Computed values

BuSH adsorbed on Si(100)-(2×1), with one H on each dimer atom (coverage 0.85 per nm², intact) was studied in ωB97M-V//r2SCAN+rVV10 (remark: not checked against measurements), where its adsorption energy (negative if bound) equals -0.47 eV. An In atom (bonded to 6 O at 2.09 to 2.58 Å) in amorphous indium-zinc oxide (1:3 In:Zn) (defect-free, quenched sample 1) was studied in DFT-r2SCAN (remark: such values missed their lab check, which had only other elements; a learned potential made the glass), where its quadrupole coupling C_Q of ¹¹⁵In equals 265 MHz and its field-gradient asymmetry η equals 0.08. the reaction RuH(PF3)3* → RuH(PF3)2* + PF3* on Ru/Si-terminated CsCl-type RuSi(110) was studied in r2SCAN+rVV10//rev-vdW-DF2 (remark: this method puts whole depositions too far uphill), where its reaction energy (each species adsorbed separately) equals -0.06 eV. Within B2GP-PLYP-D3(BJ)//ωB97X-D3(BJ), the dissociative (e,2e) reaction of gas-phase IrF3 leading to neutral IrF2 and the F⁺ ion (remark: not checked against measurements) is found to have a thermochemical threshold energy at 0 K of 20.41 eV. An In atom (bonded to 5 O; 3.51 Å from the defect) at an O vacancy (charge 0; the missing O was bonded to 1 In and 2 Ga; nearest metals Ga at 1.5 Å, Ga at 1.6 Å, In at 2.7 Å, Zn at 3.3 Å and In at 3.5 Å) in amorphous In-Ga-Zn-O (In:Ga:Zn = 1:3:2) was studied in DFT-r2SCAN (remark: not checked against measurements; a learned potential made the glass; with the core hole its sign may differ), where its initial-state In 1s binding-energy shift (relative to its element's mean in the defect-free film) equals -0.07 eV and its initial-state In 1s binding-energy shift (relative to the same atom without the defect) equals -0.19 eV. Within ωB97X-D3(BJ), gaseous BCl3(py)⁺ (doublet, cation of: trichloro(pyridine)boron) is found to have a zero-point energy of 2.750 eV. Ge on C's site next to a vacancy of C in C (Fd-3m) (net spin 1 μB at charge -1 and 0 μB at charge -2) was studied in DD-r2SCAN (remark: such values missed their lab check), where its emission width at 0 K (electron capture at charge -1) equals 0.18 eV and its emission width at 0 K (hole capture at charge -2) equals 0.18 eV. Within B2GP-PLYP-D3(BJ)//ωB97X-D3(BJ), gaseous Si(OtBu) (name: (tert-butoxo)silicon) (remark: not checked against measurements) is found to have a vertical ionization energy of 6.27 eV, an adiabatic ionization energy of 5.78 eV, a vertical electron affinity of 0.16 eV, an adiabatic electron affinity of 0.33 eV and an anion vertical detachment energy of 0.47 eV. A Zn atom (bonded to 3 O at 1.84 to 1.99 Å) in low-density a-InGaZnO4 (ρ = 4.75 g/cm³) (defect-free, quenched sample 6) was studied in HSE06 on r2SCAN geometries (remark: such values missed their lab check; a learned potential made the glass), where its quadrupole coupling C_Q of ⁶⁷Zn equals 51.5 MHz. Within HSE06 on r2SCAN geometries, a Ga atom (bonded to 4 O at 1.81 to 1.87 Å) (the lower in coupling of 2 such) in amorphous form of Ga2O3 (defect-free, quenched sample 1) (remark: such values missed their lab check; a learned potential made the glass) is found to have a quadrupole coupling C_Q of ⁷¹Ga of -17.8 MHz. Within LDA on r2SCAN+rVV10 geometries, a substrate-free ZrO2 film 8 cation layers thick, cut parallel to the (110) plane of the monoclinic P21/c crystal (at -1.5% biaxial strain, bare) (remark: not checked against measurements) is found to have a surface energy (mean of both faces, relative to the equally strained crystal) of 1.63 J/m², an energy relative to the bulk monoclinic (P21/c) phase without strain of 470.9 meV per cation, an energy of the equally strained crystal that it was cut from relative to the bulk monoclinic (P21/c) phase without strain of -3.5 meV per cation and a magnitude of the difference between its faces' vacuum levels of 0.00 eV. an isolated pair of neutral P and S atoms (lowest electronic state found, relative to the separate atoms) was studied in scalar-relativistic ωB97M-V (remark: not checked against measurements), where its interaction energy (1.5 Å apart) equals 0.410 eV, its interaction energy (1.6 Å apart) equals -2.352 eV and its interaction energy (1.8 Å apart) equals -4.513 eV. Within r2SCAN+rVV10//rev-vdW-DF2, the Ni–F bond cleavage NiF* → Ni* + F* on the Ni/Si-terminated (111) face of NiSi (remark: this method puts whole depositions too far uphill; a bond is so stretched that an adsorbate may be little more than its pieces) is found to have a reaction energy (each species adsorbed separately) of -1.09 eV. Within scalar-relativistic r2SCAN, a two-atom system of uncharged Ag and Cd in free space (lowest electronic state found, spin-unrestricted) is found to have a net number of unpaired spins (1.4 Å apart) of 1, a net number of unpaired spins (1.5 Å apart) of 1, a net number of unpaired spins (1.6 Å apart) of 1, a net number of unpaired spins (1.8 Å apart) of 1, a net number of unpaired spins (2 Å apart) of 1 and a net number of unpaired spins (2.2 Å apart) of 1. Within harmonic transition-state theory on RPBE//rev-vdW-DF2, the reaction Mo(CH3)F4* → MoF4* + CH3* on Mo(110) is found to have a log10 of the forward rate constant in s⁻¹ (200 °C) of 5.1, a log10 of the forward rate constant in s⁻¹ (300 °C) of 6.5, a log10 of the forward rate constant in s⁻¹ (400 °C) of 7.5 and a log10 of the backward rate constant in s⁻¹ (300 °C, per site at unit coverages) of 0.3. MoCl5 adsorbed on a full inhibitor layer of (dimethylamino)trimethylsilane (bound by SiMe3(NMe2) + H* → SiC3H9* + C2H7N; 2.5 per nm²) on a-Si2N2O with NH2, OH and NH surface densities of 1.7, 3.4 and 3.4 nm⁻² (1.18 nm² cell) was studied in HSE06-D3(BJ)//r2SCAN+rVV10 (remark: not checked against measurements; its electronic state is in doubt; one patch of a glass that a learned potential made; the slab has a lower form), where its molecular adsorption energy (negative if bound) equals -0.53 eV. O_i in a-In-Ga-O (In:Ga = 1:2) (at a site where it rests at charge 0 as a peroxide ion, with O bonded to Ga at 1.95 Å, In at 2.31 Å, In at 2.54 Å, and O bonded to In at 2.19 Å, In at 2.22 Å, In at 2.49 Å) was studied in HISS (remark: a learned potential made the glass; not checked against measurements, and a related check on crystals missed; a single hole may be bound too weakly; one site in one model), where its transition level below conduction band (0/-1) equals 1.74 eV, its transition level below conduction band (-1/-2) equals 1.94 eV, its transition level above valence band (0/-1) equals 2.14 eV and its transition level above valence band (-1/-2) equals 1.94 eV. Within r2SCAN + T-matrix and Boltzmann transport, Sn on Ga's site in zinc-blende GaP (F-43m) (charge +1, no free-carrier scattering, 1e20 defects/cm³) (remark: this method missed its lab check on dopants that give free carriers; the defect's scattering is probably a little low) is found to have a reduction of the lattice thermal conductivity at 300 K of 44 % and an added thermal resistivity at 300 K of 7.5 m K/kW. Within PBEsol ΔSCF on r2SCAN+rVV10 geometries, a surface Al atom (bonded to 6 Ni and 2 Al, and to O of the adsorbate; 0.2 Å above the adsorbate-free surface's top heavy atom) beside intact adsorbed acetic acid on clean (110)-oriented NiAl surface (coverage 1.08 per nm²) (remark: its lab check passed, but had no case like this; at best metastable, as a reacted form is lower) is found to have a core-level Al 2p3/2 binding-energy shift (relative to the substrate's own line) of 0.49 eV. Within CCSD(T)//ωB97X-D3(BJ), gaseous GaH2Et (name: ethyldihydridogallium) (remark: not checked against measurements) is found to have an adiabatic ionization energy of 8.85 eV, an adiabatic electron affinity of 0.16 eV and an anion vertical detachment energy of 0.79 eV. ZrO2:Yb (Pca2₁, 6.25% cation-site substitution, 1.56% of O sites vacant for charge balance) (stress-free, one quasi-random Zr30Yb2O63 cell) was studied in DFT-r2SCAN, where its mean static permittivity (at fixed strain) equals 25.8, its static permittivity along the long axis a (at fixed strain) equals 21.5, its static permittivity along b (at fixed strain) equals 27.2 and its static permittivity along the polar axis c (at fixed strain) equals 28.5. Within LAK + Boltzmann transport with a constant mean free path, C14 Laves phase Mg2Ba (r2SCAN structure) (remark: the same calculation in r2SCAN missed its lab check; so anisotropic that a polycrystal's value can lie far from the mean) is found to have an ordinary weak-field Hall coefficient at 295 K (negative if electron-like) (field along a) of 6.13 ×10⁻¹⁰ m³/C, an ordinary weak-field Hall coefficient at 295 K (negative if electron-like) (field along c) of 8.25 ×10⁻¹⁰ m³/C and an ordinary weak-field Hall coefficient at 295 K (negative if electron-like) (averaged over directions) of 6.84 ×10⁻¹⁰ m³/C. Within transition-state theory on r2SCAN+rVV10, MoCl5 adsorbed on a full inhibitor layer of benzotriazole (bound by benzotriazole → C6H5N3*; 2.0 per nm²), less one molecule per cell, on clean W(110) surface (1.48 nm² cell) (remark: not checked against measurements; with estimated vibrations) is found to have a Arrhenius activation energy of molecular desorption (400 °C) of 6.68 eV, a log10 of the prefactor of molecular desorption in s⁻¹ (400 °C) of 18.7, a log10 of the rate constant of molecular desorption in s⁻¹ (250 °C) of -45.7, a log10 of the rate constant of molecular desorption in s⁻¹ (400 °C) of -31.4 and a log10 of the rate constant of molecular desorption in s⁻¹ (550 °C) of -22.3. A surface O atom (bonded to H and Zn, and to Zn of the adsorbate; 0.6 Å above the adsorbate-free surface's top heavy atom) beside the adsorbed product of the step O-ZnEt* + O3 → O-Zn(OOOEt)* (earlier: ZnEt2 binds at O-H and loses Et as C2H6) on hydroxylated wurtzite ZnO(0001), with 5.6 bridging OH per nm² (coverage 0.92 per nm²) was studied in r2SCAN ΔSCF on r2SCAN+rVV10 geometries (remark: its lab check passed, but had no case like this; the slab has an unscreened polarization field; the slab's own field lowers the top's lines by roughly 0.2 eV against the substrate's; the product may have lower forms), where its core-level O 1s binding energy (from the vacuum level of the adsorbate-free surface, calibrated to one measured line) equals 534.95 eV, its core-level O 1s binding-energy shift (relative to the substrate's own line) equals 1.67 eV and its initial-state part of the O 1s shift (relative to the substrate's own line) equals 0.50 eV. Within DFT-r2SCAN, Ru on Al's site in CuAl (C2/m) (the 4i Al site whose nearest neighbor is Cu at 2.50 Å, cell with β = 125°) (remark: not checked against measurements) is found to have a formation energy relative to that of Ru's most stable site (extreme Cu-rich limit, where a native defect costs no energy) of 2.48 eV, a formation energy relative to that of Ru's most stable site (extreme Al-rich limit, where a native defect costs no energy) of 3.38 eV and a formation energy relative to that of Ru's most stable site (chemical potentials midway between their two extremes) of 2.93 eV. the Σ9 (111)/(-1-15)[1-10] asymmetric tilt grain boundary in rock-salt ZrN was studied in DFT-r2SCAN (remark: not checked against measurements), where its grain boundary energy equals 2.184 J/m² and its excess volume per area equals 0.83 Å. Within DFT-PBEsol, anatase-phase TiO2 ((001) film strained 50% of the way to the lattice of SrRuO3, space group I41/amd, the ideal anatase cell's axes a ≤ b) (remark: the same calculation in PBEsol on the r2SCAN+rVV10 structure missed its lab check) is found to have an optical permittivity along a of 6.89, an optical permittivity along b of 6.89 and an optical permittivity along c of 6.40. the elementary step CCHCHC(O)CHC* + * → CCHCHCCHC* + O* on Rh(111) was studied in rev-vdW-DF2 (remark: this method missed its lab check), where its activation barrier from the adsorbed reactant equals 0.88 eV. Zn on Ge's site in diamond-cubic Ge (Fd-3m) (charge -2, no free-carrier scattering, 1e20 defects/cm³) was studied in r2SCAN + T-matrix and Boltzmann transport (remark: this method missed its lab check on dopants that give free carriers), where its lattice thermal conductivity at 300 K (free paths limited by boundaries to 20 nm) equals 7.51 W/(m K), its lattice thermal conductivity at 300 K (free paths limited by boundaries to 100 nm) equals 15.5 W/(m K) and its lattice thermal conductivity at 300 K (free paths limited by boundaries to 1000 nm) equals 27.5 W/(m K). Within HSE06//r2SCAN+rVV10, the La2O3 (0001) facet (hexagonal phase, hydroxylated with OH, rearranged) with Br in place of OH at an areal density of 7.5 nm⁻² (1.20 nm² cell) (remark: a rebuilt layer, which a real surface needn't reach) is found to have a highest occupied level of the slab's upper half (relative to vacuum) of -7.21 eV and a lowest unoccupied level of the slab's upper half (relative to vacuum) of -2.03 eV. Within transition-state theory on r2SCAN+rVV10, the reaction [C6H6N]* + HfCpCl3 → Cl* + [C6H6N]Hf(C5H5)Cl2 (HfCpCl3 = trichloro(cyclopentadienyl)hafnium) at a full inhibitor layer of aniline (bound by aniline → C6H6N* + ½ H2; 5.4 per nm²) on clean Cu(111) surface (1.48 nm² cell, gas at 10 Pa) (remark: not checked against measurements; a surface atom is drawn up, over an unknown barrier; an inhibitor lifts off the surface, over an unknown barrier; from a constrained structure, not a true saddle; includes a rearrangement of the surface; the separated products may be too high; the top may be a constrained point on the way into the layer; the true top may be higher; with estimated vibrations) is found to have a log10 of the net rate per site in s⁻¹, ignoring competing reactions (150 °C) of -21.0, a log10 of the net rate per site in s⁻¹, ignoring competing reactions (250 °C) of -17.1 and a log10 of the net rate per site in s⁻¹, ignoring competing reactions (350 °C) of -14.6. interstitial H near the interface of amorphous HfO2 on amorphous InGaZn4O7 (2.7 Å into the amorphous HfO2 from interface 1, bonded to 1 O at charge +1, bonded to 1 Ga + 1 Zn at charge -1) was studied in DFT-r2SCAN (remark: one site in one model; one charge is only metastable; its depth differs with its charge; the same calculation in HSE06 missed its lab check), where its transition level above valence band of amorphous InGaZn4O7 (+1/-1) equals 2.54 eV.